Simulation summary

We ran r2SCAN+U on RbSnMoF6 [Imma] and found that its maximum spin moment within an atomic sphere is 1.72 Bohr magnetons and its total energy of the lowest non-AM ordering minus that of the lowest AM ordering is -2.3 meV per magnetic atom.

We ran r2SCAN+U on Ba2BiNiO6 [Fm-3m] and found that its DOS(E$_F$) (with SOC) is 0.18 per eV per atom.

We ran r2SCAN meta-GGA on Y$_3$RhPt$_2$Zn$_2$In [Amm2] and found that its ħω_p is 3.51 eV, its r.m.s. Fermi speed is 3.57 ×10⁵ m/s, its ρλ is 15.3 ×10⁻¹⁶ Ω m², its lowest plasma frequency ω$_p$ is 2.81 eV, its ω$_p$,max is 4.29 eV and its resistivity × MFP along the best axis is 10.8 ×10⁻¹⁶ Ω m².

We ran r2SCAN meta-GGA on gold indium germanide (Au$_7$In$_2$Ge$_2$) [C2/m] and found that its average volume per atom is 19.7 Å³ per atom.

We ran r2SCAN meta-GGA on the Ti-V-Ru compound Ti$_2$VRu$_3$ [P4/mmm] and found that its average Ti Bader charge is 1.45 e, its average V Bader charge is 1.09 e and its average Ru Bader charge is -1.33 e.

When LaIrPdGa2 [P4/nmm] is calculated with r2SCAN meta-GGA, the N(E$_F$) is 0.76 per eV per atom.

When the Nb-Rh-Ir compound NbRhIr$_4$ [Cmmm] is calculated with r2SCAN meta-GGA, the ε$_2$^inter(0.5 eV) is 116, the ε$_2$^inter(0.75 eV) is 93, the ε$_2$^inter(1 eV) is 64, the ε$_2$^inter(1.25 eV) is 45, the ε$_2$^inter(1.5 eV) is 46 and the ε$_2$^inter(2 eV) is 42.

We ran r2SCAN meta-GGA on the La-Rh-Ga compound La$_2$Rh$_2$Ga [C2/c] and found that its 4s-projected electron count per Ga site in the occupied bands is 1.2, its normalized first moment of the occupied Ga 4s projected density of states about E$_F$ is -6.70 eV, its 4p-projected electron count per Ga site in the occupied bands is 2.0 and its normalized first moment of the occupied Ga 4p projected density of states about E$_F$ is -2.39 eV.